Calculated properties

Compound  Space group  Case  Method  Remark  Result
Me-amd* + CH3OH* → HMe-amd* + CH3O* on the Ru(10-11) surface  -  HMe-amd: N,N'-dimethylacetamidine, Me-amd: N,N'-dimethylacetamidinate  r²SCAN+rVV10//rev-vdW-DF2  not checked against measurements  reaction energy E_rxn, non-interacting separate adsorbates -0.51 eV
Al(CH3)2* + MoO2F2* → Al(CH3)2F* + MoO2F* on Mo(110)  -  -  harmonic transition-state theory on optB88-vdW//rev-vdW-DF2  the same calculation in rev-vdW-DF2 missed its lab check on barriers; only an estimate, as no saddle converged  log10 k_fwd (s⁻¹ per site, unit coverages) at 200 °C 8.6; log10 k_fwd (s⁻¹ per site, unit coverages) at 300 °C 9.3; log10 k_fwd (s⁻¹ per site, unit coverages) at 400 °C 9.7
baddeleyite-type hafnium dioxide  -  P-on-O substitution, on the O site with 3 Hf neighbours at a mean 2.08 Å, net spin 1 μB at charge +2 and 0 μB at charge +1, in a metastable form at charge +1  r2SCAN  it has rearranged away from the named sites; one charge is never the lowest (negative U); the host also self-traps holes; such values missed their lab check  0 K emission peak width (FWHM) for capture of a VBM hole by the +1 charge state 0.48 eV
(2×1) Si(100) with F on every dimer atom, one each  -  etch step (*Si)2(*SiF)Si• + CH3F(g) → (*Si)2(*SiF)SiF + CH3(g) (the dangling bond taking F from CH3F), 1.18 nm² cell  r²SCAN+rVV10  a structure isn't fully relaxed; its electronic state is in doubt  zero-point energy contribution to the activation energy from the adsorbed state -0.07 eV; zero-point vibrational energy correction to the TS energy, with separated reactants as the zero of energy -0.03 eV
Si_Cu at the (112)[1-10] symmetric tilt grain boundary in θ-CuAl2  -  substituting on the most compressed Cu site, one solute atom per 0.83 nm²  r2SCAN  not checked against measurements  segregation energy from substitutional solution in the CuAl2 bulk (negative when the solute is bound) 0.46 eV
gas-phase silylation reaction SiCl(CH3)3 + Si2H6 → CH3SiCl(CH3)SiH3 + SiH3CH3  -  -  PW6B95-D3(BJ)//ωB97X-D3(BJ)  not checked against measurements  ΔH_rxn at 298 K 13.8 kJ mol⁻¹
(101)-oriented α-cristobalite SiO2 with a starting surface fluorine density of 4.9 atoms/nm² and HF then adsorbed to 3.7 molecules/nm²  -  1.63 nm² cell  r²SCAN+rVV10  a rebuilt layer, which a real surface needn't reach  valence band maximum of the slab's upper half relative to vacuum -9.28 eV; lowest unoccupied state in the upper half of the slab, referenced to the vacuum level -2.50 eV
the gas-phase reaction Hf(CF3)(NMe2)3 → Hf(NMe2)3 + CF3  -  -  PBE0-D3(BJ)  -  r(Hf-C), leaving ligand, reactant geometry 2.320 Å; Σ(Wiberg-Mayer bond orders) to the leaving ligand 0.65; reciprocal of the compliance constant of the bond that breaks 158 N/m; Bader fragment charge of the leaving ligand before dissociation -0.71 e; non-ZPE-corrected dissociation energy to fragments in their unrelaxed geometries 388 kJ mol⁻¹
bare Cu2O(111)  -  ordered monolayer of the carboxylic acid C11H5F17O2 (R-COOH → RCOO* + H*, R = 1H,1H,2H,2H-perfluorodecyl, H* on a surface anion), 3.23 molecules per nm², 1 per cell  r²SCAN+rVV10 on rev-vdW-DF2 geometries  this kind of calculation missed its lab check; such changes were mostly too negative; a non-stoichiometric surface may be more stable; includes a rearrangement of the surface  ΔWF upon coating (vacuum-level offset, band bending not included) 0.51 eV
indium(III) antimonide  F-43m  in tension along [111], other stresses relaxed  HSE06 on r²SCAN geometries  the same calculation in r2SCAN missed its lab check  ideal strength in tension, estimated at the strain where the r2SCAN stress peaks 8.09 GPa
oxygen vacancy near the a-HfO2/a-InGa3Zn2O8 interface  -  2.5 Å into the amorphous InGa3Zn2O8 from interface 1, at a site bonded to 2 Ga + 1 In  TASK  one site in one model; a metastable level in HSE06; not converged with the cell's size; the same calculation in HSE06 missed its lab check  Fermi level above the amorphous InGa3Zn2O8 VBM at which charge states +1 and 0 have equal formation energy 1.69 eV
iridium  Fm-3m  substitutional-interstitial Ti-N pair (Ti on the Ir site), 108-site supercell, 1.87 Å apart, sharing no host neighbours, N beside 3 Ir  r2SCAN  -  relaxation volume difference ΔΩ_rel (pair minus sum of isolated defects) -0.7 Å3; maximum host-atom displacement 0.24 Å; QTAIM atomic charge q(Ti) 1.64 e; minimum Ti-Ir distance 2.59 Å; displacement of Ti from the ideal lattice site 0.19 Å; QTAIM atomic charge q(N) -0.98 e
copper  Fm-3m  isolated 1.07 nm thick (100) slab, 6 atomic layers, with 7.8 O atoms/nm² adsorbed in an ordered layer on the top face  RPBE on rescaled r²SCAN geometries  -  N(E_F) per atom of the conductor 0.334 states/(eV atom)
vacancy-compensated Ca-doped Pca2₁ Hf0.5Zr0.5O2, Ca on 3.12% of cation sites and vacancies on 1.56% of O sites  -  stress-free, one quasi-random Zr16Hf15CaO63 cell, uniform polarization reversal through the tetragonal structure  r2SCAN  not checked against measurements  polarisation switching barrier 48.1 meV per formula unit; E_reversed − E_initial (dopants fixed in place) 16.5 meV per formula unit; spontaneous polarisation along c, taken as half the switched charge 47.2 μC/cm²
the aqueous conversion of [TaF3(OH)2(H2O)] (octahedral, singlet) to [TaF3(OH)2(H2O)2] (capped octahedral, singlet)  -  balanced by liquid water  ωB97M-V/SMD//B3LYP-D4 with 12 explicit outer waters and a learned potential's vibrations  not checked against measurements; unsure by about 10 kJ/mol  ΔG°(25 °C) 26.0 kJ mol⁻¹
F-43m 3C-SiC with As impurities filling 6.25% of the C sites (N_As = 3.0×10²¹ cm⁻³)  -  periodic array of neutral dopants, at the undoped r2SCAN lattice, no spin-orbit coupling  HSE06 on r²SCAN geometries  this method missed its lab check; the Fermi level is uncertain  ε_F − ε_v 2.640 eV
the reaction cyclo[CH(Si)CHCHCHCH]* → (Cp)* + Si* on Si-terminated MnP-type RhSi(011) (axes b < a < c)  -  -  harmonic transition-state theory on RPBE//rev-vdW-DF2  -  log10 of the forward rate constant in s⁻¹ at 200 °C 9.4; log10 of the forward rate constant in s⁻¹ at 300 °C 10.1; log10 of the forward rate constant in s⁻¹ at 400 °C 10.6; log10 k_b (s⁻¹ per site, unit coverages) at 300 °C 7.2
Pca2_1 ZrO2 (100) slab in vacuum (8 cation layers)  -  polar axis c, bare  r²SCAN+rVV10  not checked against measurements; the k-mesh can miss a band edge  electron affinity measured from the bulk E_C to the mean of the two surface vacuum levels 3.41 eV
CH3CH2CH(ads) → CH3CH2C(ads) + H(ads) on the Rh(111) surface  -  -  RPBE//rev-vdW-DF2  -  forward activation barrier from the adsorbed reactant 0.04 eV
elementary step *Ni(acac)2 → *Ni(acac) + *acac on the Ni(111) facet  -  acac: acetylacetonate  RPBE//rev-vdW-DF2  close to its periodic image, so may depend on the cell's size; no saddle, and the path may rise further; the reactant is unbound in this method, so this means little  barrier along the proposed path, relative to the adsorbed reactant 0.25 eV
monolayer SnSe in the SnS structure  -  at -2% strain along the armchair axis with the other axis held, in a form with no polar shift, on the polar form's lattice  LDA  not checked against measurements; it has no polar well  relative energy E_rel with the polar configuration as reference 0.00 meV per 4-atom cell
aqueous-phase hydrolysis of the Ge-O linkage by water in the GeCl2(OH)-OGeH3 cluster representing GeO2  -  3 further explicit waters, in pure water, associative path  ωB97M-V/C-PCM//B3LYP-D4  this method missed its lab check  G_rel of the reactant complex (RC) at 25 °C, with the infinitely separated reactants set to zero 17.8 kJ mol⁻¹; ΔG_TS1 relative to the sum of the isolated reactants (Ge–O bond making, T = 25 °C) 28.7 kJ mol⁻¹; ΔG for forming the first intermediate, an adduct, from the separate reactants at 25 °C 13.3 kJ mol⁻¹; G(TS2) − G(separated reactants) for H transfer at 25 °C 24.8 kJ mol⁻¹; ΔG of the second intermediate vs. separated reactants (adduct, 25 °C) 29.4 kJ mol⁻¹; G(INT3, adduct) − G(separated reactants) at 25 °C 15.3 kJ mol⁻¹
isolated Tc⁰–Cd⁰ atom pair  -  lowest electronic state found, relative to the separate atoms  scalar-relativistic Hartree-Fock  not checked against measurements  V(r = 2.4 Å) 1.666 eV; V(r = 2.6 Å) 1.053 eV
Si vacancy near the SiO2/Si(110) interface  -  6.7 Å into the Si from interface 1, at a site bonded to 4 Si  TASK  one site in one model; one charge is only metastable; the same calculation in HSE06 missed its lab check  defect level (+1/0) above E_V of silicon -0.10 eV
HfO2 in the monoclinic P21/c structure, Sn content 3.12% of cation sites, uncompensated oxygen-vacancy content 1.56% of oxygen sites  -  stress-free, one quasi-random Hf31SnO63 cell  LDA  not checked against measurements  pseudocubic lattice parameter, shortest axis 5.037 Å; pseudocubic lattice parameter b_pc, with a_pc ≤ b_pc ≤ c_pc 5.149 Å; length of the longest pseudocubic cell edge 5.213 Å
hydrogen interstitial near the heterointerface of an amorphous HfO2 film on amorphous InGaZn4O7  -  4.7 Å into the amorphous HfO2 from interface 1, bonded to 1 O at charge +1, bonded to 3 Hf at charge -1  HSE06  one site in one model; shallow levels aren't counted  stable charge q between the valence and conduction band edges of a-InGaZn4O7 1 e
NiCl2 + Si2H6 → NiHCl + SiH3SiH2Cl (gas-phase ligand exchange)  -  -  PW6B95-D3(BJ)//ωB97X-D3(BJ)  not checked against measurements; the saddle lies below the separated products  H(TS) − H(separated reactants) at 298 K on the triplet (S = 1) surface 25.6 kJ mol⁻¹
Li5Sn2  R-3m  r2SCAN structure  r2SCAN  -  product of bulk resistivity and electron mean free path for current along a, with constant mean free path 23.6 ×10⁻¹⁶ Ω m²; ρλ along the c axis at constant λ 27.8 ×10⁻¹⁶ Ω m²; ρ·λ (constant-MFP model, with ρ taken as 3/Tr σ) 24.9 ×10⁻¹⁶ Ω m²
tetragonal (P42/nmc) ZrO2 with Gd on 6.25% of the cation sites and compensating vacancies on 1.56% of the O sites  -  clamped to the polar phase's (001) plane at 0% biaxial strain, in its own lowest orientation, one quasi-random Zr30Gd2O63 cell  r2SCAN  the same calculation in r2SCAN+rVV10 missed its lab check  mean static relative permittivity at constant strain 54.9; out-of-plane static permittivity at fixed strain, fourfold axis in plane 74.1; lowest eigenvalue of the clamped static dielectric tensor 20.3; intermediate principal static dielectric constant at constant strain 62.1; largest principal static relative permittivity ε^S 82.4
4H-SiC (P63mc) with In on 2.78% of the C sites (1.3×10²¹ cm⁻³)  -  periodic array of neutral dopants, site beside 4 Si (hexagonal), at the undoped r2SCAN lattice, site symmetry 3m, no spin-orbit coupling  TASK on r²SCAN geometries  not checked against measurements; another form is close in energy, and other methods may prefer it  calculated mean energy of the majority-spin In p level in the gap (above the valence band edge) 1.53 eV; calculated bottom of the majority-spin In p level in the gap (above the valence band edge) 0.99 eV; calculated top of the majority-spin In p level in the gap (above the valence band edge) 2.22 eV; majority-spin In p gap-state occupancy 95 %; share on In of the majority-spin In p level in the gap 32 %
N(CH3)2(ads) → CH3NCH2(ads) + H(ads) on the W(110) surface  -  -  RPBE//rev-vdW-DF2  -  forward activation barrier from the adsorbed reactant 0.54 eV
SiBrCl3 adsorbed on Si-terminated ZrSi2(021) (axes c < a < b)  -  -  rev-vdW-DF2  this method missed its lab check  adsorption energy E_ads (negative = bound) -0.40 eV; ΔE_form (ref. HCl(g), SiH4(g), HBr(g), H2(g)) -3.51 eV